Simulation summary

According to HSE, PbZr3 [I4/mmm] has a density of states within about 0.4 eV of the Fermi energy of 0.742 states/eV per atom.

According to vdW-DF-cx, Ir₃Co [I4/mmm, no. 139] has a net spin moment of 0.2 μ_B/atom.

According to v2-sregTM, La₂Pd₂Ga₄SiGe [Pmm2, no. 25] ((1,1) superlattice) has a density of states within about 0.4 eV of the Fermi energy of 0.276 states/eV per atom.

At the MACE-MPA-0+D3(BJ) (machine-learned potential) level, BaSrLa2N2O2 [R3m] (2 + 2 superlattice) shows an E_f of -2.1 eV/atom.

At the revPBE0 level, AgCuCdSnSe₂S₂ [C2, no. 5] ((1,1) superlattice) shows a strong optical absorption onset E_onset at 10 μm⁻¹ of 1.921 eV, a R at 589 nm of 24.88 %, a refractive index at 589 nm of 2.875, an optical extinction coefficient at a wavelength of 589 nm of 0.542, a refractive index at 193 nm of 2.337 and an optical extinction coefficient at a wavelength of 193 nm of 1.241.

According to evGW0@PBEsol, Na₂Cu₂BrClI₂ [P3m1, no. 156] ((1,1) superlattice) has a computed band gap of 2.9 eV.

At the PET-OMAD-S (machine-learned potential) level, MgCdZnHgSe₄ [Pm, no. 6] ((2,2) superlattice) shows an average volume per atom of 26 Å3/atom.

At the SevenNet-l3i5 (machine-learned potential) level, GaAlO2 [R-3m] shows an average volume per atom of 11 Å3/atom.

At the GGA-PBEsol level, FeCo₂Ni₂ [P4/n, no. 85] ((2,2) superlattice) shows an E_f of 0.0 eV/atom.

At the GGA-PBEsol level, Ta₄MoWFe₂ [P4/mmm, no. 123] ((2,2) superlattice) shows an E_f of -0.1 eV/atom.

At the GGA-PBEsol level, CaPd₂GeSi [I4mm, no. 107] shows a density of states within about 0.4 eV of the Fermi energy of 0.518 states/eV per atom.

According to r²SCAN, PdPtAuZn [P4/mmm, no. 123] ((1,1) superlattice) has an average volume per atom of 15 Å3/atom.